freestanding Hf₀.₅Zr₀.₅O₂ membrane with (011) faces and 8 cation layers, derived from the polar oIII polymorph (Pca2_1), P ∥ c, alternating Hf/Zr planes, ε_biaxial = -3%, clean / r2SCAN+rVV10 (remark: not checked against measurements; it may have no barrier to the lower form; only metastable) / layer-averaged cation Bader charge (cation layer 7, numbered from the positive face of the polarisation) 2.65 e / layer-averaged cation Bader charge (cation layer 8, numbered from the positive face of the polarisation) 2.60 e